Computed values

At the r2SCAN+rVV10 on rescaled r2SCAN geometries level, O in an interstitial position in tetragonal TiTaN2 [I4_1/amd] (p(O2) = 1 bar, compound formation neglected) (remark: not checked against measurements; the real crystal is probably full of vacancies, unlike this ideal one) shows a base-10 logarithm of the solid solubility of oxygen at 100 °C in atoms per matrix atom of -15.0, a base-10 logarithm of the solid solubility of oxygen at 400 °C in atoms per matrix atom of -10.6 and a base-10 logarithm of the solid solubility of oxygen at 800 °C in atoms per matrix atom of -8.5.